With HSE06 ΔSCF on r2SCAN geometries, we obtain for an oxygen–indium divacancy in monoclinic IGZO (space group P2/m, no. 10) (Ga and Zn ordered in rows, charge -1, on the O site with 1 Zn at 1.98 Å and 3 In at 2.15 to 2.17 Å and the In site with 6 O at 2.15 to 2.21 Å, atom: In with 6 O at 2.06 to 2.32 Å, 3.2 Å from the defect) (remark: such values missed their lab check, which had only other elements) an indium 3d core-electron binding energy minus its value at the same site in the defect-free lattice of -0.83 eV and an In 3d BE shift referenced to the mean over In sites in the pristine host of -0.86 eV.